First-principles data

## Re8CrFeSi6 (rhenium chromium iron silicide) (space group I-42m)
revTPSS results
remark: doubtful: it includes the strain energy of another functional's geometry
mixing enthalpy with respect to I4/mcm Re4CrSi3 and I4/mcm Re4FeSi3: 3.886 meV/atom